| compound | space group | case | method | remark | result |
|---|---|---|---|---|---|
| 4H-SiC | P63mc, no. 186 | O interstitial defect paired with a Sc-for-Si substitution, 4H polytype, charge 0, spin 1/2, on the quasi-cubic site of Si, about Cs symmetry, nucleus: Si with 1 O at 1.66 Å and 3 C at 1.84 to 1.86 Å, 2.66 Å from the atom with the most spin | DD-PBE0 on HSE06 geometries | - | net spin on the atom (in its Voronoi cell) 0.014 electrons |
| exchange reaction SiCl2(CH3)2(g) + Al(CH3)3(g) → SiCl(CH3)3(g) + Al(CH3)2Cl(g) | - | - | CCSD(T)//ωB97X-D3(BJ) | not checked against measurements | reaction enthalpy at 298 K -76.2 kJ/mol |
| rearranged form of fluorinated β-Ga2O3(010), with terminal F and bridging F | - | recoil ejection of O from the surface, O sitting 1.75 Å below the top atom, 3-fold coordinated to substrate Ga, kicked straight out along the normal, lateral cell area 1.37 nm², 0 K | RPBE on r2SCAN geometries | not checked against measurements | frozen-atom removal energy (to take neutral O far away with every atom frozen) 7.02 eV |
| Al(CH3)2Cl* → Al(CH3)Cl* + CH3* step on a mixed Al/Sc-terminated Al3Sc(111) slab carrying 7.7 co-adsorbed Br per nm² | - | supercell area of 1.16 nm² | r2SCAN+rVV10//rev-vdW-DF2 | the same calculation in rev-vdW-DF2 missed its lab check on clean surfaces' barriers; it binds differently on the clean surface | energy of the transition state less that on the clean surface, both relative to the gas 2.29 eV |
| reaction Al(iPr-amd)Cl* → Al(iPr-amd)* + Cl* on Al/Cu-terminated η2-CuAl(001) (axes b < c < a) | - | iPr-amd: N,N'-diisopropylacetamidinate | r2SCAN+rVV10//rev-vdW-DF2 | this method puts whole depositions too far uphill | reaction energy (each species adsorbed separately) 0.89 eV |
| F2 adsorbed on bare β-Si3N4(0001) | - | coverage 0.67 per nm², reacted: split into 2 × F (on Si), 1 F-F bond opened | r2SCAN+rVV10 | not checked against measurements; the surface is metastable, as it has a lower form | reactive adsorption energy from the gas (negative if exothermic) -8.99 eV |
| (001)Si/HfSiO4 structure | - | O vacancy (charge +2; 2.8 Å into the amorphous HfSiO4 from the interface; nearest its centre are O at 1.9 Å, Hf at 2.2 Å and O at 2.7 Å) in a stack | PBEsol on HSE06 geometries | atoms' shifts narrowly missed their lab check; one small model of the interface | initial-state Si 2p binding-energy shift caused by the defect (one atom 3.6 Å from the defect's centre) 0.73 eV; initial-state Si 2p binding-energy shift caused by the defect (one atom 3.8 Å from the defect's centre) 0.81 eV; initial-state O 1s binding-energy shift caused by the defect (one atom 3.9 Å from the defect's centre, the 3rd highest in value of 3 sorts there) 0.17 eV; initial-state O 1s binding-energy shift caused by the defect (one atom 3.9 Å from the defect's centre, the 2nd highest in value of 3 sorts there) 0.98 eV; initial-state O 1s binding-energy shift caused by the defect (one atom 3.9 Å from the defect's centre, the highest in value of 3 sorts there) 1.43 eV; initial-state Hf 4f binding-energy shift caused by the defect (one atom 4.3 Å from the defect's centre) 0.93 eV |
| amorphous In-Ga-Zn-O (In:Ga:Zn = 3:2:1) | - | O atom (bonded to 3 In; to 3 In and 1 Ga without the defect; 2.65 Å from the defect) at an O vacancy (charge +2; the missing O was bonded to 4 In; nearest metals In at 2.3 Å, In at 2.4 Å, In at 2.6 Å, In at 2.7 Å and Ga at 3.3 Å) | r²SCAN | such values missed their lab check; a learned potential made the glass; the structure isn't a minimum in HSE06 | quadrupole coupling C_Q of ¹⁷O 3.28 MHz; field-gradient asymmetry η 0.21 |
| amorphous In-Ga-Zn oxide (In:Ga:Zn = 5:1:6) | - | O atom (neighbours Ga at 1.87 Å (which has 4 O), In at 2.13 Å (6 O), In at 2.35 Å (6 O), In at 2.43 Å (5 O)), defect-free, quenched sample 7 | HSE06 ΔSCF on r2SCAN geometries | not checked against measurements; a learned potential made the glass | core-level O 1s binding-energy shift (relative to its element's mean in the defect-free film) 0.18 eV |
| bare Co(0001) slab | - | C atom (in C5MoO5; bonded to O and Mo, and to 3 Co of the surface) of the adsorbed product of the step Mo(CO)6 → Mo(CO)5* + CO*, θ = 1.19 nm⁻² | r2SCAN on r2SCAN+rVV10 geometries | the product may have lower forms | Bader charge of C (ground state) 0.41 e; Bader charge of C (with the core hole, counting its charge) -0.25 e; local spin moment of C (ground state) -0.07 μB; local spin moment of C (with the core hole) -0.16 μB; adsorbate's gain of Bader electrons with the core hole (which overstates the charge transfer) 1.08 |
| wurtzite GaN | P63mc, no. 186 | Be-for-Ga substitution paired with a B-for-Ga substitution, charge 0, Cs symmetry, local vibrational mode: the 10th highest of 11, in a phonon gap | r²SCAN | its lab check passed, but had no case like this | isotope shift of the harmonic wavenumber (¹⁰B in place of ¹¹B at the defect's B) 1.8 cm-1 |
| amorphous In-Ga-Zn-O (In:Ga:Zn = 1:1:4) | - | Ga atom (bonded to 4 O; 3.60 Å from the defect) at an O vacancy (charge 0; the missing O was bonded to 2 In and 2 Zn; nearest metals In at 1.5 Å, Zn at 1.8 Å, Zn at 2.2 Å, Ga at 3.0 Å and In at 3.1 Å) | r²SCAN | such values missed their lab check; a learned potential made the glass | quadrupole coupling C_Q of ⁷¹Ga -26.0 MHz; field-gradient asymmetry η 0.42 |